{"formula": "orthorhombic CdAtIO₆", "sg": "P2₁2₁2₁, no. 19", "xc": "r2SCAN+D4", "lowest optical vibration at Γ [cm⁻¹]": 38, "highest vibration at Γ, with the longitudinal shift [cm⁻¹]": 782, "least principal static permittivity": 13.54}
{"formula": "monoclinic LiSr₂CuN₂", "sg": "C2/m, no. 12", "case": "temperature: 300, bands: hse06, carriers: holes, doping: 19", "xc": "r2SCAN's bands fitted to HSE06's (with spin-orbit coupling)", "band gap of the bands used, in HSE06 with spin-orbit coupling [eV]": 1.39}